First-principles data

With MS2, we obtain for O$_{4}$PbSi (#65) a calculated smallest direct gap of 0.430 eV.
With PBEsol, we obtain for Rb2Zn2OSe2 (C2/m) (-1% uniaxial strain along [100]) an energy relative to the unstrained cell of 0.619 meV/atom and a uniaxial stress, positive in tension of -0.849 GPa.
Calculations on TiCoS2 (P-31m) with PBEsol+SOC yield a net moment of 0.57 μB/atom.
Calculations on Sr3Sc2O7 (I4/mmm) with optPBE-vdW yield an energy of formation of -3.05 eV/atom.
With PBEsol, we obtain for MgY3O (Pm-3m) a longitudinal speed of sound in a polycrystal of 5.490 km/s, a transverse speed of sound in a polycrystal of 3.287 km/s and an elastic Debye temperature of 387.5 K.
With B3LYP, we obtain for Pb3MgSe2Te2 (R3m) (on the lattice of Pb3CdSe2Te2) a calculated band gap of 1.46 eV.
Calculations on 3R-MoS$_{2}$ (#160) (+3% strain applied along the [11$\bar{2}$0] axis) with B3LYP yield a calculated band gap of 1.70 eV.
Calculations on CaTiIr2 (P4/mmm) with LDA (remark: doubtful) yield a mean Fermi velocity of 6.092 10⁵ m/s.